According to ωB97M-V//ωB97X-D3(BJ), gaseous BMe3(SMe2) (name: (dimethyl sulfide)trimethylboron) has an energy change of the cation on relaxation from the neutral geometry of -0.95 eV.
At the DFT-HSE06 level, a vanadium atom occupying a Si lattice site neighboring a Cl atom occupying a C lattice site in 4H-silicon carbide (4H polytype, charge -1, spin 3/2, on the hexagonal site of C and the hexagonal site of Si, about Cs symmetry, nucleus: Si with 4 C at 1.84 to 1.91 Å, 2.78 Å from the atom with the most spin) (remark: the isotropic part lacks core polarization) shows a ²⁹Si Fermi contact term of -9.35 MHz and an A_dip(²⁹Si) (A∥ = A_iso + 2A_dip) of 0.75 MHz.
At the rev-vdW-DF2 level, the reaction SiH3N(CH3)2* → N(CH3)2* + SiH3* on Ni/Si-terminated NiSi(111) precovered with 3.5 N(CH3)2 per nm² (cell cross-section 1.16 nm^2) (remark: this method missed its lab check on clean surfaces' barriers; an adsorbed state may be short-lived; the barrier may be far too high, as the path may not begin at the reactant's lowest pose; the layer rearranges into a higher form than its reference, and a lower one may exist; getting through the layer probably has a higher barrier) shows an activation barrier relative to the adsorbed reactant of 0.75 eV.
According to HSE06 on r2SCAN geometries, a hydroxyl's O at interstitial H (charge +1) in non-crystalline In-Ga oxide of metal composition In:Ga = 2:1 (remark: such values missed their lab check; a learned potential made the glass; some sites include a lasting rearrangement of the glass) has a size of the quadrupole coupling C_Q of ¹⁷O, mean over the 11 sites where it's bonded to 3 In of 4.43 MHz, a ¹⁷O NMR quadrupolar coupling magnitude abs(C_Q), averaged over the 3 sites with 1 O–In and 1 O–Ga bonds each of 6.24 MHz and a ¹⁷O NMR quadrupolar coupling magnitude abs(C_Q), averaged over the 7 sites with 1 O–In and 2 O–Ga bonds each of 4.53 MHz.
At the r2SCAN with HSE06 band edges level, an interstitial Al atom in orthorhombic ordered Mg0.5Zn0.5O in No. 26 (ordered alloy, under the most favorable growth conditions for the defect, Δμ_Al = -3.57 eV relative to the elemental phase) (remark: a lower state may be missing; the host itself is unstable; the chemical potentials are unsure; an unsure finite-size correction; not checked against measurements) shows an E_f(q = +3, EF = E_VBM) of -4.11 eV, an E_f(q = +2, EF = E_VBM) of -0.68 eV and a formation energy ΔEf with the Fermi level at the center of the bandgap of 1.69 eV.
At the ωB97M-V/SMD//B3LYP-D4 level, Si-H bond cleavage in Si(SiH3)3-H (Si cluster model) by aqueous F⁻ (1 M etchant, 4 more waters treated explicitly, associative channel) (remark: this method missed its lab check) shows a gas-phase electronic component of the free-energy barrier at 25 °C of 60.4 kJ mol⁻¹, a continuum solvation contribution to the Gibbs energy of activation at 25 °C of 19.9 kJ mol⁻¹, a zero-point correction to the Gibbs free energy barrier at 25 °C of -6.7 kJ mol⁻¹, a thermal enthalpy component of the free energy barrier at 25 °C of 4.7 kJ mol⁻¹ and a −TΔS‡ at 25 °C of 43.1 kJ mol⁻¹.
According to r2SCAN molecular dynamics, the F knock-on in aluminum fluoride (AlF3) (176-atom α-AlF3 supercell at 0 K, 2-fold Al-coordinated recoil atom, direction ≈ [-1010] + 3°, 78° to the nearest bond, b = 0.2 Å for the F atom 3.4 Å ahead, one trajectory, T_recoil = 20.6 eV) has a PKA displacement at t = 3.11 fs of 0.45 Å, a PKA displacement at t = 4.67 fs of 0.67 Å, a PKA displacement at t = 6.25 fs of 0.88 Å, a PKA displacement at t = 9.51 fs of 1.31 Å, a PKA displacement at t = 13.91 fs of 1.82 Å and a PKA displacement at t = 20.28 fs of 2.29 Å.
At the r2SCAN+rVV10 level, a C atom (in C12H29N3Ta; bonded to 2 H, N and C; one of 4 alike) of the adsorbed product of the step O-H* + Ta(NtBu)(NEt2)3 → O-Ta(NtBu)(NEt2)2* + HNEt2 on hydroxylated monoclinic HfO2 (001) facet with 7.6 μ-OH groups per nm² (surface coverage 0.95 nm⁻²) (remark: the product may have lower forms) shows a distance from C to its nearest bonded H neighbour of 1.09 Å, a longest C–H bond of 1.10 Å, a bonded C–N distance of 1.47 Å, a bonded C–C distance of 1.52 Å and a vertical offset Δz from the highest non-H atom of the pre-adsorption surface of 3.9 Å.
According to DD-RSH-CAM, an Y atom occupying a Ti lattice site in rhombohedral barium titanate in No. 160 has a distance between Y and its nearest neighbor O in the +1 charge state of 2.15 Å, an off-center distance of the Y dopant, charge state +1 of 0.20 Å, a distance between Y and its nearest neighbor O in the -1 charge state of 2.18 Å and an off-center distance of the Y dopant, charge state -1 of 0.13 Å.
At the G0W0@ωB97X-D3(BJ)//ωB97X-D3(BJ) level, gaseous Ru(acac)(CO)2 (name: (acetylacetonato)dicarbonylruthenium) (remark: not checked against measurements) shows a binding energy of occupied level 25, counted from the highest, with levels of like energy grouped of 18.6 eV, a binding energy of occupied level 26, counted from the highest, with levels of like energy grouped of 18.9 eV, a binding energy of occupied level 27, counted from the highest, with levels of like energy grouped of 19.4 eV, a binding energy of occupied level 28, counted from the highest, with levels of like energy grouped of 22.7 eV, a binding energy of occupied level 29, counted from the highest, with levels of like energy grouped of 24.0 eV and a binding energy of occupied level 30, counted from the highest, with levels of like energy grouped of 24.7 eV.
At the rev-vdW-DF2 with spin-orbit coupling level, HfSSe (S/Hf/Se, bottom to top) atop monolayer ZrS2, AbC AcB stacking (stacking sequence read from the bottom up, capital letters denote anions, lattice-matched by strain) (remark: not checked against measurements) shows a computed band-gap energy of 0.32 eV.
At the DFT-HSE06 level, F on O's site next to Zr on Sc's site in cubic Sc2O3 in Ia-3 (in its lowest form at each charge) (remark: not checked against measurements) shows a relaxation volume in charge state 0 of 7.2 Å^3, a min. slope of formation energy vs. (001) biaxial tensile strain across orientational variants of the defect, charge 0 of -102 meV/%, a largest (most positive or least negative) strain derivative of the formation energy among defect orientations, (001) biaxial tension, q = 0 of -88 meV/%, a dE_f/dε for uniaxial stress ∥ [110] (ε > 0 in tension, q = 0, min. over orientations) of -52 meV/% and a highest slope of formation energy vs. tensile strain among defect orientations, uniaxial stress along [110], charge 0 of -15 meV/%.
At the r2SCAN+rVV10//rev-vdW-DF2 level, the reaction SiH2Cl2* → SiHCl2* + H* on Si-terminated Mo3Si(110) precovered with 8.9 Si per nm² (1.35 nm² cell) (remark: the same calculation in rev-vdW-DF2 missed its lab check on clean surfaces' barriers; it binds differently on the clean surface) shows a transition-state destabilisation relative to the clean surface, both energies referenced to the gas (positive = less stable) of 1.34 eV.
At the DD-r2SCAN level, a Na atom occupying an Al lattice site in wurtzite aluminum nitride in No. 186 (net magnetization 1 μB (q = -1), 0 μB (q = -2)) shows a (1-/2-) CTL above the VBM of 2.38 eV and a (1-/2-) CTL below the CBM of 4.26 eV.
At the r2SCAN + T-matrix and Boltzmann transport level, a Ru atom occupying a Zn lattice site in wurtzite zinc oxide (defects of charge +2 at 1 × 10²⁰ cm⁻³, no scattering by free electrons or holes) (remark: this method missed its lab check on dopants that give free carriers; the defect's scattering is probably a little low) shows an average rate of phonon scattering by defects at 1.5 THz from bond-stiffness changes alone of 66 ns⁻¹, an average rate of phonon scattering by defects at 2 THz from bond-stiffness changes alone of 47 ns⁻¹, an average rate of phonon scattering by defects at 3 THz from bond-stiffness changes alone of 68 ns⁻¹ and an average rate of phonon scattering by defects at 4 THz from bond-stiffness changes alone of 66 ns⁻¹.
At the HSE06 ΔSCF on r2SCAN geometries level, an O atom (of a hydroxyl; neighbours Zn at 2.07 Å (which has 5 O), Zn at 2.13 Å (4 O), In at 2.36 Å (6 O); H at 0.968 Å; 0.97 Å from the defect) at interstitial H (charge +1; as a hydroxyl; nearest metals Zn at 2.5 Å, Zn at 2.5 Å, Zn at 2.7 Å, Zn at 2.7 Å and In at 2.8 Å) in non-crystalline In-Zn oxide of metal composition In:Zn = 1:2 (remark: a learned potential made the glass; without the cell's charged background, about 0.2 eV higher per unit of positive charge) shows an oxygen 1s core-level binding energy minus its mean value in the film without defects of 1.43 eV.
At the r2SCAN ΔSCF on r2SCAN+rVV10 geometries level, a Mo atom (in Cl2MoO2; bonded to 2 O and 2 Cl, and to 2 F of the surface) of reacted MoO2Cl2 (turned into Cl2FMoO2 (with F from the slab, on F and Ti)) on fluorinated (101) surface of anatase TiO2 carrying 5.2 terminal (singly bonded) and 5.2 bridging F per nm² (surface coverage 0.86 nm⁻²) (remark: its lab check passed, but had no case like this; its calibration, in a metal, may not carry over; other products may be lower; less sure, as electrons probably drifted into a level that the hole pulls down; functionals disagree widely; less sure for a transition metal in a compound) shows a Mo 3d5/2 binding energy (referenced to the vacuum level of the adsorbate-free surface, calibrated to one measured line) of 239.94 eV.
At the DFT-r2SCAN level, B at the fcc Cu Σ19(331)[1-10] symmetric tilt grain boundary (solute coverage of one atom per 1.11 nm²) (remark: not checked against measurements) shows a ΔE_seg,FS of an interstitial solute from bulk Cu, no solute repositioning after cleavage (negative if bound) of -0.70 eV.
According to DFT (LDA), ZrO2:(Si,Sn) in the polar Pca2₁ phase, on 3.12% and 3.12% of cation sites respectively (fully relaxed Zr30SiSnO64 supercell, one special quasi-random structure) has a ⟨ε^S⟩, static relative permittivity of 25.8, a static dielectric constant along the long a axis at fixed strain of 21.1, a static dielectric tensor component ε22 at constant strain of 27.8 and a clamped static relative permittivity along the polar axis c of 28.4.
According to DFT-r2SCAN, an O atom (bonded to 3 In and 1 Ga; 3.04 Å from the defect) at an O vacancy (charge +2; the missing O was bonded to 2 In and 1 Ga; nearest metals In at 2.0 Å, In at 2.3 Å, Ga at 2.5 Å, In at 3.1 Å and In at 3.4 Å) in amorphous InGaZnO_x (In/Ga/Zn molar ratio 2/1/1) (remark: such values missed their lab check; a learned potential made the glass; includes a lasting rearrangement of the glass) has a ¹⁷O quadrupolar coupling constant C_Q of 1.93 MHz and a η (EFG) of 0.84.
At the rev-vdW-DF2 on r2SCAN+rVV10 geometries level, the reaction Si-N + CH3OH → Si-OCH3 + H-N of one molecule with one Si-N bond in amorphous SiBCN with 8% H (modelled as Si28B24N54C8H10) (at one 1.79 Å bond picked as typical, with the attacked Si bonded to 4 N, and the leaving N to 3 Si at angles of 114° and 132° to the bond) (remark: barely checked against measurements; the glass is a bond-switching model; other bonds change too; this glass's gap and easiest reactions may be those of defects; probably about 0.2 eV too low, to judge by coupled cluster on molecules; the attacked bond doesn't fully break) shows a ΔE‡ (relative to the separated gas molecule and glass) of 2.78 eV and an activation barrier ΔE‡ referenced to the molecule's most stable precursor state at the bond of 3.42 eV.
At the PBEsol + non-self-consistent spin-orbit coupling on rescaled r2SCAN geometries level, a free-standing 1.21 nm thick (010) film of PdSi in Pnma (7 atomic layers) shows an electronic density of states at the Fermi energy, N(EF) of 0.354 states/(eV atom).
At the harmonic transition-state theory on rev-vdW-DF2 level, the reaction AlH3(N(CH3)3)* → AlH3* + N(CH3)3* on Al/Sc-terminated Al3Sc(111) precovered with 3.0 (Cp) per nm² (cell cross-section 2.03 nm^2) (remark: this method missed its lab check on clean surfaces' barriers; the surface itself rearranges; may include a further rebuilding of the surface; no saddle was found on the path; may be too fast, as any rise to the separated fragments isn't counted) shows a log10(k1/s⁻¹), forward step, T = 200 °C of 7.9, a log10(k1/s⁻¹), forward step, T = 300 °C of 9.0 and a log10(k1/s⁻¹), forward step, T = 400 °C of 9.8.
According to HSE06 on r2SCAN geometries, an O atom (bonded to 1 In, 1 Ga and 1 Zn; 2.54 Å from the defect) at an O vacancy holding one H (charge +1; as H on metal; the missing O was bonded to 2 In, 1 Ga and 1 Zn; nearest metals Ga at 1.9 Å, Zn at 2.1 Å, In at 2.3 Å, In at 2.7 Å and In at 3.2 Å) in amorphous InGaZnO_x (In/Ga/Zn molar ratio 3/2/1) (remark: such values missed their lab check; a learned potential made the glass) has a ¹⁷O quadrupolar coupling constant C_Q of 2.62 MHz.